Li4WO5 in I4 / r2SCAN+U / mass density 5.48 g/cm³ / signed distance to the hull of all other phases (positive above) 32 meV atom⁻¹
BaLaIr2Si6 in P4mm / SCAN / mass density 7.47 g/cm³ / density of states at the Fermi energy 0.25 per eV per atom
PtTe4 in P4/m / r2SCAN+rVV10 / mass density 8.34 g/cm³ / signed distance to the hull of all other phases (positive above) 169 meV atom⁻¹ / E_coh 3.28 eV/atom / density of states at the Fermi energy 0.60 per eV per atom
Ti2Ta2O9 in C2/m / r²SCAN / mass density 6.13 g/cm³ / E_coh 7.08 eV/atom